* GaIn$_7$As$_8$ (P2, #3), $\mathrm{Si_{As}}$ (site 4 of 4), 1 out of 16: MS0 (remark: doubtful: it includes the strain energy of another functional's geometry) substitution energy E$_{sub}$ 1.6 eV
* Co$_6$Fe$_3$Y$_2$Lu (R-3m, #166): DFT-r2SCAN (remark: doubtful: the cell and its end members may not have kept one structure) formation energy referenced to the R-3m phases of LuY$_2$Fe$_9$ and LuY$_2$Co$_9$ -62.98 meV/atom
* GeSiO4 (Cmmm), (010) surface, 15.3 Å film: DFT-PBEsol surface energy γ 1.2 J/m^2
* Au$_2$Pt (I4/mmm, #139), neutral $\mathrm{V_{Pt}}$, supercell of 27 atoms: DFT-r2SCAN average DOS within approximately ±0.4 eV of the Fermi level 0.458 states/eV per atom
* Ti2CuAl3 (P63/mmc): DFT-r2SCAN average DOS within approximately ±0.4 eV of the Fermi level 0.522 states/eV per atom, DOS spin polarization near E$_F$ -32.24 %, highest spin magnetic moment among all atomic sites 0.751 Bohr magnetons
* Ca5Al4 (C2/m), Si substituting for Al (next to 1 Al), 1 in 16: DFT-r2SCAN average DOS within approximately ±0.4 eV of the Fermi level 0.641 states/eV per atom
* GaMnGe (I4/mmm, #139): SevenNet-0 (machine-learned potential) mean atomic volume 15 Å^3/atom
* In$_5$Co$_2$Zr$_2$Hf$_2$ (P2/m, #10), neutral $\mathrm{In_{Hf}}$, supercell of 33 atoms: rev-vdW-DF2 average DOS within approximately ±0.4 eV of the Fermi level 0.548 states/eV per atom
* Ni$_4$Pt$_5$ (I4/mmm, #139): MEAM (force field) elastic stiffness c44 98.82 GPa, ν (Hill average) 0.363, polycrystalline P-wave velocity 4.465 km/s, isotropic aggregate V$_S$ 2.069 km/s, θ$_D$ from elastic constants 292.9 K
* Rh$_3$BaGe$_2$ (Imma, #74), $\mathrm{As_{Ge}}$, 1 out of 12: optPBE-vdW (remark: doubtful: it includes the strain energy of another functional's geometry) substitution energy E$_{sub}$ -0.1 eV
* V$_2$WNb$_3$C$_6$ (Pm, #6), neutral $\mathrm{v_{C}}$ (site 6 of 6), pure-element reservoirs, 24-atom supercell: PET-OMAD-S (machine-learned potential) defect formation energy -0.2 eV
* Ga$_2$Zr$_2$Hf (P4/mbm, #127), $\mathrm{Zn_{Ga}}$, 1 out of 12: DFT-HSE06 substitution energy E$_{sub}$ 1.2 eV